DFT results

According to a mean-field microkinetic model on RPBE//rev-vdW-DF2 (worse than guessing on published processes), thermal ALD of RhSi on Si-terminated MnP-type RhSi(011) (axes b < a < c) from Rh(CH2CHCH2)(CO)2, then SiCl4, then H2 (doses: 10 Pa for 2 s then 100 Pa for 10 s then 100 Pa for 10 s, with 5 s purges) (remark: this model missed its lab check; growth from the precursor alone may be false; the model has no sink for the precursor's carbon, so any that stays limits growth; self-limited growth, off the film's composition) has a net growth per cycle (GPC) of Rh at 200 °C of 3.6 atoms/nm² and a net growth per cycle (GPC) of Si at 200 °C of 0.00 atoms/nm². According to a mean-field microkinetic model on r2SCAN+rVV10//rev-vdW-DF2 (worse than guessing on published processes), RhCl3 + 1,3-CHD thermal ALD of Rh on an Rh(111) substrate (doses: 10 Pa for 2 s then 100 Pa for 10 s, with 5 s purges, chd: 1,3-cyclohexadiene) (remark: this model missed its lab check; the slab's lower magnetic state isn't used; no growth of Rh; that may be false, as this functional puts deposition too far uphill) has a net growth per cycle (GPC) of Rh at 100 °C of 0.00 atoms/nm² and a net growth per cycle (GPC) of Rh at 200 °C of 0.00 atoms/nm².